Simulation summary

formula  method  remark  result
Al0.875In0.125N–Ga0.8125Al0.1875N heterointerface grown on ZnO(0001)  HSE06 with spin–orbit coupling  -  conduction band offset (Ga0.8125Al0.1875N relative to Al0.875In0.125N) -0.505 eV; calculated Eg(In0.125Al0.875N) 4.152 eV; calculated Eg(Al0.1875Ga0.8125N) 3.342 eV
InAs–In0.375Al0.625As0.125Sb0.875 heterointerface grown on GaSb(001)  HSE06 with spin–orbit coupling  -  conduction band offset (In0.375Al0.625As0.125Sb0.875 relative to InAs) 1.358 eV; valence band offset (InAs relative to In0.375Al0.625As0.125Sb0.875) -0.391 eV; calculated Eg(InAs) 0.263 eV; calculated Eg(In0.375Al0.625As0.125Sb0.875) 1.230 eV
Ca2In on AlN(000-1)  r2SCAN  -  interface energy E_int 1.25 J/m2
hexagonal MoSe2(0001)/rhombohedral BaSiF6(11-20) interface  r²SCAN+rVV10  -  ideal work of separation (W_sep) 0.27 J/m2; shortest interatomic distance across the interface 3.02 Å; interfacial dipole shift 0.01 eV
cubic ThTe(110)/cubic CdSe(110) interface  r²SCAN+rVV10  this method failed a lab check: work of separation  ideal work of separation (W_sep) 1.13 J/m2
Pm-3m TaIr3(110) on I4/mmm MoSi2(001)  r²SCAN+rVV10  -  ideal work of separation (W_sep) 5.08 J/m2; shortest interatomic distance across the interface 2.19 Å; Φ(TaIr3) − Φ(MoSi2) 0.14 eV
cubic BaZrO3(100)/tetragonal BaHfN2(001) interface  r²SCAN+rVV10  -  ideal work of separation (W_sep) 2.89 J/m2; shortest interatomic distance across the interface 2.22 Å; interfacial dipole shift 2.28 eV
P21/c MoO2(010) on C2/m Ga2O3(100)  r²SCAN+rVV10 with HSE06 band edges  this method failed a lab check: a barrier's change between two metals on one substrate  n-type barrier height 2.48 eV; p-type barrier height 1.69 eV